First-principles data

AlB2-type NbB2 (space group P6/mmm) by HSE06 -> density of states within about 0.2 eV of the Fermi level 0.283 states/eV per atom, mean Fermi velocity 9.850 10⁵ m/s
BaZnAgGe2 (space group I-4m2) by BEEF-vdW -> density of states within about 0.2 eV of the Fermi level 0.306 states/eV per atom
TaTiGe (space group P-62m) by TM (remark: doubtful: the average over energy may be far from the value at the Fermi level itself, and can even change the other way) -> density of states within about 0.2 eV of the Fermi level 0.740 states/eV per atom
ZrHf3C4 (space group Cmmm), on the lattice of ZrTa3C4 by LAK -> density of states within about 0.2 eV of the Fermi level 0.111 states/eV per atom